Simulation summary

rhombohedral LuYMgSnO6 (No. 146) by r2SCAN meta-GGA => shear modulus G 71 GPa, modulus of elasticity 183 GPa
tetragonal MnCoAl2 (No. 123) by r2SCAN meta-GGA => shear modulus G 98 GPa, modulus of elasticity 236 GPa